amorphous Si3N4 (4.3 NH2 and 4.3 NH per nm²) relative to amorphous SiO2 (4.1 OH per nm²), initial uptake of MoCl5 after the inhibitor acetylacetone (enol) (100 Pa; a full layer wherever it stays), precursor at 10 Pa | transition-state theory on rev-vdW-DF2//r2SCAN+rVV10 (no better than guessing on published processes) (remark: this method missed its lab check on sticking probabilities; first steps on ideal surfaces, not a film's selectivity; one patch of a glass that a learned potential made; the limits are for a further step that takes 1 s or no time; the slab has a lower form; this approach missed its lab check on selectivity; uptake on Si3N4 may be too high; uptake on SiO2 may be too low) | lower limit of log10 of the uptake rate on Si3N4 over that on SiO2 (550 °C): 1.5 | upper limit of log10 of the uptake rate on Si3N4 over that on SiO2 (550 °C): 2.5